First-principles data

YbDS (Yb2Si2O7) [#12] by r2SCAN meta-GGA -> energy to give off solid SiO2 0.34 eV per formula unit of SiO₂